crystal; symmetry; case; method; remark; substitution energy [eV]
Ba4 In2 O1; I4₁/amd, #141; Bi atom occupying an In lattice site, 1 in 8; LDA; doubtful: it includes the strain energy of another functional's geometry; -0.78